Computed values

Compound, Space group, Functional, Result
Cu5PdS4, Pmmn, r2SCAN, first-neighbor distance r(Cu–S) 2.20 Å; first-neighbor distance r(Pd–S) 2.43 Å
ScRhIr2B2, Cmmm, r2SCAN, first-neighbor distance r(Rh–B) 2.15 Å; first-neighbor distance r(Ir–B) 2.16 Å; closest Sc–Sc contact distance 2.91 Å
LaSnBr5, P21/m, r²SCAN+rVV10, first-neighbor distance r(Sn–Br) 2.83 Å; first-neighbor distance r(La–Br) 2.87 Å
Ca2MgAu4Zn3, P-4m2, r2SCAN, first-neighbor distance r(Au–Zn) 2.51 Å; first-neighbor distance r(Mg–Au) 2.68 Å; first-neighbor distance r(Ca–Zn) 3.26 Å
ordered RbSe1.25S0.75, C2/m, r²SCAN+rVV10, first-neighbor distance r(Se–S) 2.20 Å; closest Se–Se contact distance 2.36 Å; first-neighbor distance r(Rb–S) 3.19 Å
NaCaScF6, P42nm, r2SCAN, first-neighbor distance r(Sc–F) 2.02 Å; first-neighbor distance r(Ca–F) 2.23 Å; first-neighbor distance r(Na–F) 2.26 Å
ordered Ta1.5Nb1.5Rh, Pmm2, r2SCAN, closest Nb–Nb contact distance 2.55 Å; first-neighbor distance r(Ta–Nb) 2.56 Å; closest Ta–Ta contact distance 2.58 Å; first-neighbor distance r(Nb–Rh) 2.86 Å; first-neighbor distance r(Ta–Rh) 2.86 Å
BaPt4Ga6, P-6m2, r2SCAN, first-neighbor distance r(Pt–Ga) 2.57 Å; first-neighbor distance r(Ba–Ga) 3.30 Å
VMnAl2, F-43m, r2SCAN, first-neighbor distance r(Mn–Al) 2.62 Å; first-neighbor distance r(V–Al) 2.62 Å; first-neighbor distance r(V–Mn) 2.62 Å
K2TbDySe4, P2/m, r²SCAN+rVV10, first-neighbor distance r(Dy–Se) 2.87 Å; first-neighbor distance r(Tb–Se) 2.88 Å; first-neighbor distance r(K–Se) 3.26 Å
CaMg2RuH8, P-3m1, r2SCAN, first-neighbor distance r(Ru–H) 1.68 Å; first-neighbor distance r(Mg–H) 1.88 Å; first-neighbor distance r(Ca–H) 2.51 Å
KNa2ZrF8, P2/m, r2SCAN, closest F–F contact distance 2.00 Å; first-neighbor distance r(Zr–F) 2.01 Å; first-neighbor distance r(Na–F) 2.23 Å; first-neighbor distance r(K–F) 2.64 Å
Mg4Co7Sb6, Im-3m, r2SCAN, first-neighbor distance r(Co–Sb) 2.57 Å; first-neighbor distance r(Mg–Co) 2.91 Å
Na2PbF4, Fd-3m, r2SCAN, first-neighbor distance r(Na–F) 2.30 Å; first-neighbor distance r(Pb–F) 2.30 Å
Ba2Ag3Ga5, Ibam, r2SCAN, closest Ga–Ga contact distance 2.61 Å; first-neighbor distance r(Ag–Ga) 2.68 Å; first-neighbor distance r(Ba–Ga) 3.47 Å
NaCdSe, P-1, r²SCAN+rVV10, first-neighbor distance r(Cd–Se) 2.75 Å; first-neighbor distance r(Na–Se) 2.94 Å